| crystal | case | method | remark | result |
|---|---|---|---|---|
| reaction Mo(N(CH3)2)2* → Mo(N(CH3)2)* + N(CH3)2* on Si-terminated hexagonal MoSi2(10-11) | - | RPBE//rev-vdW-DF2 | this method puts whole depositions too far uphill | ΔE of reaction with adsorbates at infinite separation -0.55 eV |
| reaction dmap* + O* → CH3N(CH2)CH2CH(CH3)O* + OH* on Ni(111) | dmap: 1-dimethylamino-2-propoxide | rev-vdW-DF2 | not checked against measurements | ΔE of reaction with adsorbates at infinite separation 0.26 eV |
| amorphous Al₂O₃ film surface with an areal OH density of 7.2/nm² | reaction O-H* + Hf(NMe2)4 → O-Hf(NMe2)3* + HNMe2 (Hf(NMe2)4 = tetrakis(dimethylamido)hafnium) at a full inhibitor layer of acetylacetone (enol) (bound by Hacac + OH* → C5H7O2* + H2O; 3.6 per nm²), less one molecule per cell,, supercell area of 1.11 nm² | r2SCAN+rVV10 | not checked against measurements; one patch of a glass that a learned potential made; the separated products may be too high; the slab has a lower form | reaction energy to the fully separated products, referenced to the separated reactants -0.43 eV |
| AlH₃Br* → AlH₃* + Br* on Mo(110) | - | rev-vdW-DF2 | this method puts whole depositions too far uphill; a bond is so stretched that an adsorbate may be little more than its pieces | ΔE of reaction with adsorbates at infinite separation -0.30 eV |
| the reaction CH2NH2* → CHNH2* + H* on Si-terminated IrSi(011) (axes b < a < c) | - | r2SCAN+rVV10//rev-vdW-DF2 | not checked against measurements | ΔE of reaction with adsorbates at infinite separation 0.16 eV |
| the reaction CH3CH2OH* + N(CH3)2* → HN(CH3)2* + CH3CH2O* on W(110) | - | RPBE//rev-vdW-DF2 | not checked against measurements | ΔE of reaction with adsorbates at infinite separation -0.76 eV |
| reaction Ni(CH2CHCH2)(Cp)* + H* → Ni(Cp)* + CH3CHCH2* on Al/Ni-terminated NiAl(110) | - | RPBE//rev-vdW-DF2 | this method puts whole depositions too far uphill | ΔE of reaction with adsorbates at infinite separation -1.08 eV |
| model native oxide of Cu: Cu₂O(100), bridging OH coverage 5.6 per nm² | reaction O-H* + AlMe2(OiPr) → O-AlMe2* + iPrOH (AlMe2(OiPr) = isopropoxodimethylaluminium), supercell area of 1.43 nm² | rev-vdW-DF2//r2SCAN+rVV10 | not checked against measurements | reaction energy before product desorption, relative to the separated reactants -1.77 eV; reaction energy to the fully separated products, referenced to the separated reactants -0.61 eV; desorption energy E_des of the gas-phase product 1.17 eV |
| Al(CH₃)₂Cl* + ScBr₃* -> Al(CH₃)₂BrCl* + ScBr₂* on Al/Sc-terminated Al₃Sc (111) | - | rev-vdW-DF2 | this method puts whole depositions too far uphill | ΔE of reaction with adsorbates at infinite separation 1.08 eV |
| elementary step Ta(NH)Cl₂(ad) → TaCl₂(ad) + NH(ad) on ε-TaN(10-11) terminated by N atoms | - | r2SCAN+rVV10//rev-vdW-DF2 | this method puts whole depositions too far uphill | ΔE of reaction with adsorbates at infinite separation 0.49 eV |
| reaction NH₃* + O* → NH₂* + OH* on Al-terminated Al₃Ti(110) | - | optB88-vdW//rev-vdW-DF2 | not checked against measurements | ΔE of reaction with adsorbates at infinite separation 0.38 eV |
| α-AlF₃(01-12) with a single AlF₃ ad-unit | ligand transfer F* + SiCl4 → Cl* + SiFCl3, which hands Cl to the added Al atom (originally bonded to 5 F; already with 2 Cl in place of as many F), cell area 1.92 nm² | r2SCAN+rVV10 | not checked against measurements; other bonds change too; the product has a lower form | energy of the separated products relative to the separated reactants 0.60 eV; desorption energy of the product molecule 1.33 eV |
| CH₃CH(CH₃)OH* → CH₃CH(CH₂)OH* + H* on Ru(0001) | - | optB88-vdW//rev-vdW-DF2 | not checked against measurements | ΔE of reaction with adsorbates at infinite separation -0.09 eV |
| elementary step SiH₂CH₂CHCH₂* → SiHCH₂CHCH₂* + H* at the Co/Si-terminated (110) surface of CoSi₂ | - | r2SCAN+rVV10//rev-vdW-DF2 | not checked against measurements; the surface itself rearranges | ΔE of reaction with adsorbates at infinite separation -0.01 eV |
| W native oxide, modeled as a-WO₃ with 4.1 OH/nm² | reaction SiMe3(NMe2) → SiC5H15N(H)* (in which the surface's O-H bond parts, with what it took from the surface in brackets; SiMe3(NMe2) = (dimethylamino)trimethylsilane), supercell area of 1.46 nm² | rev-vdW-DF2//r2SCAN+rVV10 | not checked against measurements; one patch of a glass that a learned potential made | reaction energy before product desorption, relative to the separated reactants -1.56 eV |
| SiH₂F* → SiH₂* + F* on Rh(211) | - | RPBE//rev-vdW-DF2 | not checked against measurements; a bond is so stretched that an adsorbate may be little more than its pieces | ΔE of reaction with adsorbates at infinite separation 0.63 eV |